Calculated properties

Crystal  Space group  Theory  Remark  Relative energy vs. the P-4m2 polymorph [meV per atom]
Ga4Sb3Bi  Amm2, #38  DFT (PBE)  -  0.02
M-YTaO4  C2/c  DFT (PBE)  -  -248.8
LuTaO4  P2/c, #13  PET-MAD-S 1.6 (machine-learned potential)  doubtful: this method may have relaxed the cell to another structure than the given one  -176.8
CdZnTe2  I-42d  Stillinger-Weber (force field)  -  -3.72
HfSnO4  Cmmm, #65  LAK  doubtful: it includes the strain energy of another functional's geometry  -112.9
ordered Hf0.5Zr0.5O2  P21/c, #14  DFT-LDA  doubtful: it includes the strain energy of another functional's geometry  60.02
ordered Cd0.5Zn0.5Se  P3m1, #156  DFT (PBE)  doubtful: it includes the strain energy of another functional's geometry  14.12